Calculations on TiPtNiZn (I$\bar{4}$m2) (uniaxial [100] strain of -2.25%, laterally clamped) with SevenNet-0 (machine-learned potential) yield an E$_{strained}$ − E$_{unstrained}$ of 4.385 meV per atom and an axial stress under uniaxial loading (tensile positive) of -4.546 GPa.
With DFT (PBEsol), we obtain for In$_{4}$AlN$_{2}$Sb$_{3}$ (R3m) a density of electronic states g(E) within roughly 0.2 eV on either side of the Fermi level of 0.280 states/eV per atom.
Calculations on Sc$_{2}$FeCuCo$_{4}$C$_{2}$ (I4/mmm) (at a pressure of 8 GPa) with r2SCAN meta-GGA yield a density of electronic states g(E) within roughly 0.2 eV on either side of the Fermi level of 0.542 states/eV per atom.
With r2SCAN+D3(BJ)-ATM+SOC, we obtain for ZrSn$_{2}$Se$_{6}$ (C2/m) a ΔE$_{f}$ of -0.77 eV per atom.
Calculations on VRuCuAu (Pmmm) with PET-OMat-S (machine-learned potential) yield a VRH shear modulus G of 85.31 GPa, an E$_{VRH}$ of 222.4 GPa, a ν$_{VRH}$ of 0.303, a polycrystalline longitudinal sound velocity of 4.990 km s⁻¹, a shear sound speed (polycrystalline) of 2.651 km s⁻¹ and an elastic Debye temperature θ$_{D}$ of 365.0 K.
Calculations on Ti3AlC (Pm-3m) with HSE06 hybrid DFT (remark: doubtful: it includes the strain energy of another functional's geometry) yield a ΔE$_{f}$ of -0.69 eV per atom.
With HSE06 hybrid DFT, we obtain for MnCoNiCd (F$\bar{4}$3m) a bulk modulus B of 36 GPa.
Calculations on V$_{2}$MoN$_{3}$ (R32) with DFT-LDA yield a density of electronic states g(E) within roughly 0.2 eV on either side of the Fermi level of 0.412 states/eV per atom.
Calculations on inverse perovskite La$_{3}$InO with HSE06 hybrid DFT yield a lowest zone-centre optic mode frequency (negative when imaginary) of 87.69 cm^-1.
With DFT (PBEsol), we obtain for NaLa$_{2}$AgTe$_{4}$ (P2/m) a ΔE$_{f}$ of -1.10 eV per atom.
With SevenNet-l3i5 (machine-learned potential), we obtain for SmIrPt (Imma) (using the LaIrPt cell parameters) a lowest zone-centre optic mode frequency (negative when imaginary) of 38.36 cm^-1.
Calculations on In4GaAlAs6 (P3m1) with r2SCAN meta-GGA (remark: doubtful: the gap is so narrow that the bands may be inverted) yield a hole effective mass (harmonic mean over directions) of 0.074 m_0.